Computed values

[LAK on r2SCAN geometries] amorphous indium-zinc oxide (5:1 In:Zn), In atom (bonded to 6 O; 3.29 Å from the defect) at interstitial H (charge -1; as H on metal; nearest metals Zn at 1.8 Å, In at 2.0 Å, In at 3.3 Å, In at 3.3 Å and In at 3.4 Å) (remark: such values missed their lab check, which had only other elements; a learned potential made the glass; usually not the lowest form at this charge): quadrupole coupling C_Q of ¹¹⁵In = 174 MHz
[r2SCAN] amorphous indium-gallium oxide (1:2 In:Ga), In atom (with a share of the trapped electrons; neighbours O at 2.08, 2.23, 2.41 and 2.51 Å; nearest metal Ga at 2.69 Å; 1.58 Å from the defect) at an O vacancy holding one H (charge -1; as H on metal; the missing O was bonded to 1 In and 2 Ga; nearest metals Ga at 1.5 Å, In at 1.6 Å, Ga at 2.3 Å, Ga at 3.3 Å and In at 3.4 Å) (remark: such values missed their lab check, which had only other elements; a learned potential made the glass; metals trap two of the electrons, and in HSE06 such forms are almost never as stable as charge +1; the sign means little, as η is near 1): quadrupole coupling C_Q of ¹¹⁵In = 320 MHz, field-gradient asymmetry η = 0.95
[LAK on r2SCAN geometries] low-density amorphous InGaZnO4 (5.53 g/cm³), In atom (bonded to 6 O; 3.75 Å from the defect) at an O vacancy with one H 2.7 Å away (charge -1; as H on metal; the missing O was bonded to 2 In and 1 Zn; the metals nearest to the vacant site are Zn at 1.7 Å, In at 1.7 Å, In at 2.3 Å, Zn at 3.2 Å and In at 3.3 Å) (remark: such values missed their lab check, which had only other elements; a learned potential made the glass; metals trap two of the electrons, and in HSE06 such forms are almost never as stable as charge +1): quadrupole coupling C_Q of ¹¹⁵In = 221 MHz
[HSE06 on r2SCAN geometries] amorphous indium-gallium oxide (1:1 In:Ga), In atom (with a share of the trapped electrons; neighbours O at 2.14, 2.22, 2.23, 2.25 and 2.42 Å; nearest metal Ga at 2.64 Å; 2.36 Å from the defect) at an O vacancy holding one H (charge -1; as H on metal; the missing O was bonded to 3 In and 1 Ga; nearest metals Ga at 1.5 Å, In at 2.4 Å, In at 2.4 Å, In at 2.5 Å and Ga at 3.6 Å) (remark: such values missed their lab check, which had only other elements; a learned potential made the glass; it may ionize in a larger cell; metals trap two of the electrons, and in HSE06 such forms are almost never as stable as charge +1; the sign means little, as η is near 1): quadrupole coupling C_Q of ¹¹⁵In = -380 MHz, field-gradient asymmetry η = 0.93
[r2SCAN] amorphous mixed oxide of indium, gallium and zinc in the atomic proportions 1:2:1, In atom (bonded to 6 O; to 7 O without the defect; 2.39 Å from the defect) at interstitial H (charge +1; as a hydroxyl; nearest metals Zn at 2.3 Å, In at 2.4 Å, Ga at 2.6 Å, In at 2.6 Å and Ga at 2.8 Å) (remark: such values missed their lab check, which had only other elements; a learned potential made the glass): quadrupole coupling C_Q of ¹¹⁵In = -115 MHz, field-gradient asymmetry η = 0.23
[r2SCAN] amorphous indium-gallium oxide (3:1 In:Ga), In atom (bonded to 6 O; 2.44 Å from the defect) at interstitial H (charge -1; as a hydroxyl; nearest metals In at 2.4 Å, In at 2.6 Å, In at 2.8 Å, In at 2.8 Å and In at 3.5 Å) (remark: such values missed their lab check, which had only other elements; a learned potential made the glass; it may ionize in a larger cell; metals trap two of the electrons, and in HSE06 such forms are almost never as stable as charge +1; includes a lasting rearrangement of the glass): quadrupole coupling C_Q of ¹¹⁵In = -138 MHz, field-gradient asymmetry η = 0.88
[HSE06 on r2SCAN geometries] amorphous mixed oxide of indium, gallium and zinc in the atomic proportions 1:4:1, In atom (bonded to 6 O at 2.12 to 2.27 Å), quenched sample no. 7, free of defects (remark: such values missed their lab check, which had only other elements; a learned potential made the glass): quadrupole coupling C_Q of ¹¹⁵In = 124 MHz
[r2SCAN] amorphous In-Ga-Zn oxide (In:Ga:Zn = 3:1:1), In atom (bonded to 5 O; 3.69 Å from the defect) at an O vacancy holding one H (charge -1; as H on metal; the missing O was bonded to 2 In and 2 Zn; nearest metals Zn at 1.9 Å, In at 2.2 Å, In at 2.3 Å, Zn at 2.3 Å and Zn at 3.0 Å) (remark: such values missed their lab check, which had only other elements; a learned potential made the glass; it may ionize in a larger cell; metals trap two of the electrons, and in HSE06 such forms are almost never as stable as charge +1): quadrupole coupling C_Q of ¹¹⁵In = 148 MHz, field-gradient asymmetry η = 0.38
[HSE06 on r2SCAN geometries] amorphous In-Ga-Zn oxide (In:Ga:Zn = 3:2:1), In atom (bonded to 6 O; 3.87 Å from the defect) at an O vacancy (charge 0; the missing O was bonded to 1 In and 2 Ga; nearest metals In at 1.7 Å, Ga at 1.8 Å, Ga at 2.6 Å, Ga at 3.1 Å and In at 3.8 Å) (remark: such values missed their lab check, which had only other elements; a learned potential made the glass; the sign means little, as η is near 1): quadrupole coupling C_Q of ¹¹⁵In = 171 MHz
[HSE06 on r2SCAN geometries] amorphous indium-gallium oxide (2:1 In:Ga), In atom (bonded to 6 O; to 5 O without the defect; 2.65 Å from the defect) at interstitial H (charge +1; as a hydroxyl; nearest metals In at 2.5 Å, In at 2.6 Å, In at 2.8 Å, Ga at 2.9 Å and In at 3.0 Å) (remark: such values missed their lab check, which had only other elements; a learned potential made the glass; includes a lasting rearrangement of the glass): quadrupole coupling C_Q of ¹¹⁵In = -223 MHz
[LAK on r2SCAN geometries] amorphous In-Ga-Zn oxide (In:Ga:Zn = 2:1:1), In atom (bonded to 6 O; 3.47 Å from the defect) at an O vacancy holding two H (charge 0; as two H on metals; the missing O was bonded to 1 In, 2 Ga and 1 Zn; nearest metals Ga at 1.7 Å, Zn at 1.8 Å, In at 2.2 Å, Ga at 3.1 Å and In at 3.7 Å) (remark: such values missed their lab check, which had only other elements; a learned potential made the glass): quadrupole coupling C_Q of ¹¹⁵In = 196 MHz
[r2SCAN] amorphous indium-zinc oxide (1:1 In:Zn), In atom (neighbours O at 2.15, 2.19, 2.20, 2.24 and 2.28 Å; H at 1.91 Å; nearest metal Zn at 3.14 Å; 1.91 Å from the defect) at an O vacancy holding two H (charge +2; as one H on metal and a hydroxyl; the missing O was bonded to 3 In; nearest metals In at 1.9 Å, In at 2.3 Å, In at 2.7 Å, Zn at 3.3 Å and Zn at 3.4 Å) (remark: such values missed their lab check, which had only other elements; a learned potential made the glass; includes a lasting rearrangement of the glass; the sign means little, as η is near 1): quadrupole coupling C_Q of ¹¹⁵In = -131 MHz, field-gradient asymmetry η = 0.98
[HSE06 on r2SCAN geometries] amorphous mixed oxide of indium, gallium and zinc in the atomic proportions 4:1:1, In atom (bonded to 5 O and 1 H; to 6 O without the defect; 1.80 Å from the defect) at interstitial H (charge -1; as H on metal; nearest metals Zn at 1.7 Å, In at 1.8 Å, Ga at 2.8 Å, In at 3.3 Å and In at 3.4 Å) (remark: such values missed their lab check, which had only other elements; a learned potential made the glass; usually not the lowest form at this charge): quadrupole coupling C_Q of ¹¹⁵In = -309 MHz
[r2SCAN] amorphous mixed oxide of indium, gallium and zinc in the atomic proportions 2:3:1, In atom (bonded to 5 O; 3.98 Å from the defect) at an O vacancy holding two H (charge +2; as one H on metal and a hydroxyl; the missing O was bonded to 1 In and 2 Ga; nearest metals Ga at 1.8 Å, In at 2.2 Å, Ga at 2.5 Å, Ga at 3.4 Å and Ga at 3.8 Å) (remark: such values missed their lab check, which had only other elements; a learned potential made the glass): quadrupole coupling C_Q of ¹¹⁵In = 213 MHz, field-gradient asymmetry η = 0.51
[LAK on r2SCAN geometries] amorphous mixed oxide of indium, gallium and zinc in the atomic proportions 2:1:3, In atom (bonded to 6 O; 3.15 Å from the defect) (the lower in coupling of 2 such) at interstitial H (charge -1; as a hydroxyl; nearest metals Zn at 2.5 Å, In at 2.7 Å, Zn at 2.7 Å, Zn at 2.8 Å and In at 3.1 Å) (remark: such values missed their lab check, which had only other elements; a learned potential made the glass; metals trap two of the electrons, and in HSE06 such forms are almost never as stable as charge +1; includes a lasting rearrangement of the glass): quadrupole coupling C_Q of ¹¹⁵In = 125 MHz
[r2SCAN] am-In2O3, In atom (bonded to 6 O; to 5 O without the defect; 2.68 Å from the defect) at interstitial H (charge -1; as a hydroxyl; nearest metals In at 2.6 Å, In at 2.7 Å, In at 2.7 Å, In at 2.9 Å and In at 2.9 Å) (remark: such values missed their lab check, which had only other elements; a learned potential made the glass; metals trap two of the electrons, and in HSE06 such forms are almost never as stable as charge +1; includes a lasting rearrangement of the glass): quadrupole coupling C_Q of ¹¹⁵In = -205 MHz, field-gradient asymmetry η = 0.28
[LAK on r2SCAN geometries] amorphous In-Zn oxide (In:Zn = 1:2), In atom (bonded to 6 O; 3.95 Å from the defect) at interstitial H (charge +1; as a hydroxyl; nearest metals Zn at 2.3 Å, Zn at 2.4 Å, In at 2.5 Å, Zn at 2.5 Å and Zn at 2.6 Å) (remark: such values missed their lab check, which had only other elements; a learned potential made the glass): quadrupole coupling C_Q of ¹¹⁵In = 216 MHz
[r2SCAN] amorphous mixed oxide of indium, gallium and zinc in the atomic proportions 2:1:2, In atom (neighbours O at 2.03, 2.07, 2.08 and 2.11 Å; nearest metal Ga at 3.32 Å; 2.54 Å from the defect) at interstitial H (charge +1; as a hydroxyl; nearest metals In at 2.5 Å, In at 2.5 Å, In at 2.7 Å, Zn at 3.0 Å and In at 3.3 Å) (remark: such values missed their lab check, which had only other elements; a learned potential made the glass): quadrupole coupling C_Q of ¹¹⁵In = 223 MHz, field-gradient asymmetry η = 0.37
[LAK on r2SCAN geometries] amorphous indium-zinc oxide (1:5 In:Zn), In atom (bonded to 4 O; 3.93 Å from the defect) at an O vacancy (charge +2; the missing O was bonded to 2 In and 2 Zn; nearest metals In at 2.4 Å, In at 2.5 Å, Zn at 2.6 Å, Zn at 2.6 Å and Zn at 3.4 Å) (remark: such values missed their lab check, which had only other elements; a learned potential made the glass): quadrupole coupling C_Q of ¹¹⁵In = -225 MHz
[r2SCAN] amorphous In-Zn oxide (In:Zn = 2:1), In atom (bonded to 6 O; to 5 O without the defect; 2.70 Å from the defect) at interstitial H (charge +1; as a hydroxyl; nearest metals Zn at 2.3 Å, In at 2.6 Å, In at 2.7 Å, In at 2.7 Å and In at 2.8 Å) (remark: such values missed their lab check, which had only other elements; a learned potential made the glass; the structure isn't a minimum in HSE06): quadrupole coupling C_Q of ¹¹⁵In = 243 MHz, field-gradient asymmetry η = 0.89
[r2SCAN] amorphous In-Ga-Zn oxide (In:Ga:Zn = 5:1:6), In atom (bonded to 6 O at 2.03 to 2.35 Å), defect-free, quenched sample 5 (remark: such values missed their lab check, which had only other elements; a learned potential made the glass): quadrupole coupling C_Q of ¹¹⁵In = -216 MHz, field-gradient asymmetry η = 0.83
[r2SCAN] amorphous In-Zn oxide (In:Zn = 1:3), In atom (with a share of the trapped electrons; neighbours O at 2.11, 2.22 and 2.27 Å; nearest metal Zn at 2.72 Å; 1.88 Å from the defect) at an O vacancy holding one H (charge -1; as H on metal; the missing O was bonded to 3 In and 1 Zn; nearest metals Zn at 1.8 Å, In at 1.9 Å, Zn at 2.0 Å, In at 2.8 Å and In at 3.7 Å) (remark: such values missed their lab check, which had only other elements; a learned potential made the glass; it may ionize in a larger cell; metals trap two of the electrons, and in HSE06 such forms are almost never as stable as charge +1; includes a lasting rearrangement of the glass): quadrupole coupling C_Q of ¹¹⁵In = -428 MHz, field-gradient asymmetry η = 0.32
[LAK on r2SCAN geometries] amorphous indium-gallium oxide (1:5 In:Ga), In atom (bonded to 4 O; 3.52 Å from the defect) at interstitial H (charge +1; as a hydroxyl; nearest metals Ga at 2.5 Å, Ga at 2.6 Å, In at 2.8 Å, Ga at 2.8 Å and Ga at 2.8 Å) (remark: such values missed their lab check, which had only other elements; a learned potential made the glass; includes a lasting rearrangement of the glass; the sign means little, as η is near 1): quadrupole coupling C_Q of ¹¹⁵In = 229 MHz
[LAK on r2SCAN geometries] amorphous mixed oxide of indium, gallium and zinc in the atomic proportions 5:1:3, In atom (bonded to 5 O; 2.61 Å from the defect) at an O vacancy holding one H (charge +1; as H on metal; the missing O was bonded to 2 In and 2 Zn; nearest metals In at 1.9 Å, Zn at 2.0 Å, Zn at 2.4 Å, In at 2.6 Å and Ga at 3.5 Å) (remark: such values missed their lab check, which had only other elements; a learned potential made the glass; the sign means little, as η is near 1): quadrupole coupling C_Q of ¹¹⁵In = 243 MHz